First-principles data

crystal  symmetry  case  functional  remark  result
pair of neutral Ni and Tc atoms in vacuum  -  lowest electronic state found, relative to the separate atoms  scalar-relativistic Hartree-Fock  not checked against measurements  interatomic potential energy U(r) at r = 0.7 Å 549.1 eV; interatomic potential energy U(r) at r = 0.8 Å 311.6 eV; interatomic potential energy U(r) at r = 0.9 Å 185.4 eV; interatomic potential energy U(r) at r = 1 Å 114.2 eV; interatomic potential energy U(r) at r = 1.1 Å 72.09 eV; interatomic potential energy U(r) at r = 1.2 Å 46.75 eV
Y-substituted wurtzite GaN (8.33% cation-site substitution)  -  (0001) film at +1% biaxial strain, one quasi-random Ga44Y4N48 cell  r²SCAN  the same calculation in HSE06 missed its lab check  calculated energy band gap (counting any defect levels) 2.20 eV
elementary step Ti(C2H5)Br3* + H* ⟶ TiBr3* + C2H6* on Al-terminated γ-phase TiAl(110)  -  -  harmonic transition-state theory on rev-vdW-DF2  this method missed its lab check on barriers; a much lower path may exist  log10 of the forward rate constant in site⁻¹ s⁻¹ at 200 °C and unit coverages -0.7; log10 of the forward rate constant in site⁻¹ s⁻¹ at 300 °C and unit coverages 1.9; log10 of the forward rate constant in site⁻¹ s⁻¹ at 400 °C and unit coverages 3.6; lg(k_rev/s⁻¹) at 300 °C, site-normalised, unit coverages 0.8
the gas-phase dissociative ionization e⁻ + TiCp(NH2) → TiCp + NH2⁺ + 2 e⁻  -  -  CCSD(T)//ωB97X-D3(BJ)  not checked against measurements; a ground state's spin is unsure  thermodynamic energy threshold E_thr at 0 K 15.47 eV
reaction CH2CHO(g) + e⁻ → CHCHO(g) + H⁻(g)  -  parent molecule: vinoxy radical  ωB97M-V//ωB97X-D3(BJ)  not checked against measurements; a species has a lower, rearranged form  thermodynamic energy threshold E_thr at 0 K 3.94 eV
reaction Rh(acac)3* → Rh(CH3C(O)CHC(CH2)O)(acac)2* + H* on Rh(111) precovered with 0.6 acac per nm²  -  1.57 nm² cell, acac: acetylacetonate  optB88-vdW//rev-vdW-DF2  the same calculation in rev-vdW-DF2 missed its lab check on clean surfaces' barriers; any barrier to entering the layer is left out  energy of the activated complex relative to the reactant in the gas phase -2.17 eV
InP (F-43m) with 6.25% of the In atoms replaced by Be (1.2×10²¹ cm⁻³)  -  periodic array of neutral dopants, at the undoped r2SCAN+rVV10 lattice, no spin-orbit coupling  TASK on r²SCAN geometries  not checked against measurements  penetration of the Fermi level into the valence band 0.274 eV; conduction band edge energy measured from the Fermi level 2.093 eV
(100)-oriented Si0.5Ge0.5 with a 2×1 surface whose dimer atoms each carry one H  -  etch step (*Ge)(*GeH)(*Si)SiF + HF(g) → (*Ge)(*GeH)SiF2 + *SiH (HF breaking the Si-Si back bond), at the Si that starts bonded to F at 1.61, Si at 2.36, Ge at 2.40 and Ge at 2.46 Å, whose 2.36 Å bond breaks, 1.22 nm² cell  r²SCAN+rVV10  its k-points omit Γ, so the gap may be too wide; one random arrangement of the alloy  calculated band gap of the thin slab before the reaction step, including surface states 1.63 eV; calculated thin-slab energy gap at the reaction saddle point, taking surface states into account 1.70 eV; calculated band gap of the thin slab with adsorbed products, including surface states 1.76 eV
InP  F-43m  coherent twin boundary on (111), a rotation twin, under 3% compressive strain along the plane's normal, counting the work against that constant stress, repeated every 36 Å  HSE06 on r²SCAN geometries  not checked against measurements  calculated band gap of the unfaulted crystal 1.378 eV
Σ87 (11 -7 2)[11-2] symmetric tilt grain boundary in bcc W  -  -  RPBE  not checked against measurements  interfacial work of separation 4.26 J/m^2
(101) surface of α-cristobalite SiO2 with a single-silanol density of 4.9 nm⁻²  -  surface O atom (bonded to H, and to C of the adsorbate; accepting an H bond from O, donating an H bond to O; 1.3 Å above the adsorbate-free surface's top heavy atom) beside reacted COF2 (turned into CHF2O2 (with OH from the slab, on Si)), coverage 0.61 per nm²  r²SCAN on r²SCAN+rVV10 geometries  other products may be lower  Bader charge on O in the ground state -1.23 e; final-state partial charge on O from Bader analysis, including the charge of the core hole -0.71 e
N_O in amorphous In-Ga-Zn-O (In:Ga:Zn = 3:2:1)  -  -  r²SCAN  a learned potential made the glass; not checked against measurements, and a related check on crystals missed; a single hole may be bound too weakly  site-to-site standard deviation of the +1/0 thermodynamic transition level 0.35 eV; site-to-site standard deviation of the 0/-1 thermodynamic transition level 0.31 eV; standard deviation across defect sites of the +1/0 thermodynamic transition level measured from the valence band edge 0.33 eV; standard deviation across defect sites of the 0/-1 thermodynamic transition level measured from the valence band edge 0.31 eV
SiC (silicon carbide)  F-43m, #216  1/2[1-10](111) slip, in the shuffle set, with 10×10²⁰ free electrons per cm³  r²SCAN  -  length of the slip vector, b 3.080 Å
diamond cubic silicon  -  Os_i, charge -1, spin 1/2, about D2d symmetry, nucleus: Si with 4 Si at 2.35 to 2.36 Å, 5.95 Å from the atom with the most spin, mean of 4 alike  r²SCAN on HSE06 geometries  the isotropic part lacks core polarization  isotropic hyperfine interaction with the ²⁹Si nucleus 3.10 MHz; silicon-29 dipolar hyperfine coupling constant (A∥ − A_iso)/2 -0.23 MHz
free-standing (0001)-cut membrane of corundum-structured Al2O3 (R-3c) comprising 4 cationic layers  -  indexed on a 4.8 × 4.8 × 13.0 Å cell, bare  r²SCAN+rVV10  the same calculation in HSE06 missed its lab check; the k-mesh can miss a band edge  ionisation potential from the bulk valence band maximum averaged over the two faces 6.65 eV
ZnInGaO4  R3m  Li on Ga's site, ordered model, charge -2, no free-carrier scattering, 1e20 defects/cm³, averaged over directions  PBEsol (partly with r²SCAN force constants) + T-matrix and Boltzmann transport  the same calculation in r2SCAN missed its lab check on dopants that give free carriers; the defect's scattering is probably a little low; the real, disordered material conducts heat much less well; probably a little high, from the phonon mesh  lattice thermal conductivity suppression (1 − κ_L/κ_L,0) at 300 K 14 %; increase in thermal resistivity at 300 K 7.1 m K/kW
sinoite (disilicon dinitride oxide)  -  Re_Si  DD-RSH-CAM  -  300 K emission peak width (FWHM) for capture of a CBM electron by the +1 charge state 0.73 eV
molecule of N2 occupying an interstice in an amorphous oxide of In and Zn in the atomic ratio 1:3  -  Fermi level at the conduction band minimum, against N2 gas  HSE06 (relaxed in HSE06)  a learned potential made the glass; not checked against measurements; without dispersion  site-to-site standard deviation of the formation energy E_f in the 0 charge state (sites beside voids) 0.47 eV
PtF3⁺ + F + 2e⁻ channel in electron ionization of gaseous PtF4  -  -  PBE0-D3(BJ)//ωB97X-D3(BJ)  not checked against measurements; a ground state's spin is unsure  thermodynamic energy threshold E_thr at 0 K 14.57 eV
*MoO(NH2)Cl3 → *MoOCl3 + *NH2 on β-Mo2N(001) (Mo/N-terminated)  -  -  r²SCAN+rVV10//rev-vdW-DF2  the same calculation in rev-vdW-DF2 missed its lab check  E_TS − E_IS, with the adsorbed reactant as initial state 0.91 eV
gas-phase dissociation Ru(CO)3(NCMe) → Ru(CO)2(NCMe) + CO  -  NCMe: acetonitrile  r²SCAN-D4//ωB97X-D3(BJ)  not checked against measurements  BDE at 0 K 1.92 eV
F interstitial in an amorphous In-Zn mixed oxide (In:Zn = 2:1 by moles of metal)  -  at a site where it rests at charge -1 as a fluoride ion, with F bonded to In at 2.13 Å, Zn at 2.25 Å, Zn at 2.30 Å, Fermi level at the conduction band minimum, against ½F2  HSE06  a learned potential made the glass; not checked against measurements; one site in one model  E_form, charge state -1 -2.89 eV
amorphous In-Ga-Zn oxide (In:Ga:Zn = 2:2:1)  -  O atom (bonded to 1 In, 1 Ga and 2 Zn; 2.63 Å from the defect) at interstitial H (charge -1; as H on metal; nearest metals In at 1.9 Å, In at 2.0 Å, In at 2.2 Å, Zn at 2.9 Å and Ga at 3.2 Å)  r²SCAN  not checked against measurements; a learned potential made the glass; usually not the lowest form at this charge; without the cell's charged background, about 0.2 eV higher per unit of positive charge; with the core hole its sign may differ  initial-state contribution to the O 1s binding energy shift from the average over O atoms in the defect-free film 0.24 eV; O 1s binding energy shift in the initial-state approximation, relative to the same atom without the defect -0.13 eV
unsupported (-101) nanosheet comprising 8 cationic layers of m-Hf0.5Zr0.5O2 (P21/c)  -  Hf and Zr in alternate planes, with 1 × (O added as a peroxide) on each face per 35 Å² cell  HSE06 on r²SCAN+rVV10 geometries  not checked against measurements; the k-mesh can miss a band edge  ionisation potential referenced to the higher of the two faces' vacuum levels 8.17 eV; IE (lower-E_vac face) 6.92 eV; electron affinity E_ea of the termination with the higher vacuum energy 3.58 eV; electron affinity χ at the face with the lower vacuum level 2.33 eV; calculated energy band gap (counting any surface states) 4.59 eV